Simulation summary

PBEsol on r2SCAN geometries run on cubic ScAl (No. 221), Zr diffusion by exchange with a vacancy, on Sc's site, paired with a vacancy of Sc (remark: not checked against measurements) finished: solute–vacancy binding enthalpy at 0 K (positive when the pair is bound) = 0.08 eV
optB86b-vdW on r2SCAN geometries run on TiC (Fm-3m), Hf migration by the vacancy mechanism, on Ti's site, paired with a vacancy of Ti (remark: not checked against measurements) finished: solute–vacancy binding enthalpy at 0 K (positive when the pair is bound) = 0.11 eV
r2SCAN run on hexagonal TiB2 (No. 191), Mn diffusion by exchange with a vacancy, on Ti's site, paired with a vacancy of Ti (remark: not checked against measurements; may not be converged with the cell's size) finished: solute–vacancy binding enthalpy at 0 K (positive when the pair is bound) = 0.04 eV
PBEsol on r2SCAN geometries run on trigonal Ni2Al3 (No. 164), Ti diffusion by exchange with a vacancy, on Al's site, paired with a vacancy of Al (remark: not checked against measurements) finished: solute–vacancy binding enthalpy at 0 K (positive when the pair is bound) = 0.19 eV
optB86b-vdW on r2SCAN geometries run on tetragonal Ru2Al3 (No. 139), Pt diffusion by exchange with a vacancy, starting from Pt on Al's site and a vacancy of Al, whose lowest pair has Pt moved to Ru's site (remark: not checked against measurements; the host rearranges differently round the pair and the lone vacancy) finished: solute–vacancy binding enthalpy at 0 K (positive when the pair is bound) = 0.68 eV
PBEsol on r2SCAN geometries run on cubic OsAl (No. 221), vanadium diffusion by exchange with a vacancy, on Al's site, paired with a vacancy of Al (remark: not checked against measurements; a lower, disordered structure isn't counted; in the lowest pair an atom of Os has filled the Al vacancy and left its own site empty) finished: solute–vacancy binding enthalpy at 0 K (positive when the pair is bound) = -0.02 eV
RPBE on r2SCAN geometries run on cubic Ni3Si (No. 221), Hf diffusion by exchange with a vacancy, starting from Hf on Ni's site and a vacancy of Ni, whose lowest pair has Hf moved to Si's site (remark: not checked against measurements; the host rearranges differently round the pair and the lone vacancy) finished: solute–vacancy binding enthalpy at 0 K (positive when the pair is bound) = 0.45 eV
RPBE on r2SCAN geometries run on cubic PtAl2 (No. 225), Cr diffusion by exchange with a vacancy, on Al's site, paired with a vacancy of Al (remark: not checked against measurements) finished: solute–vacancy binding enthalpy at 0 K (positive when the pair is bound) = -0.02 eV
RPBE on r2SCAN geometries run on hexagonal Ti2AlC (No. 194), Na diffusion by exchange with a vacancy, on Al's site, paired with a vacancy of Al (remark: not checked against measurements; a structure wasn't relaxed in its final electronic state) finished: solute–vacancy binding enthalpy at 0 K (positive when the pair is bound) = 0.07 eV
PBEsol on r2SCAN geometries run on tetragonal Nb4N3 (No. 139), Cd diffusion by exchange with a vacancy, on Nb's site, paired with a vacancy of Nb (remark: not checked against measurements) finished: solute–vacancy binding enthalpy at 0 K (positive when the pair is bound) = 0.27 eV
r2SCAN run on tetragonal TiTaN2 (No. 141), vacancy-mediated Bi diffusion on the N sublattice, an ordered alloy (remark: not checked against measurements) finished: solute–vacancy binding enthalpy at 0 K (positive when the pair is bound) = 0.57 eV
r2SCAN run on cubic Mo3Al (No. 223), Os diffusion by exchange with a vacancy, on Mo's site, paired with a vacancy of Mo (remark: not checked against measurements) finished: solute–vacancy binding enthalpy at 0 K (positive when the pair is bound) = 0.36 eV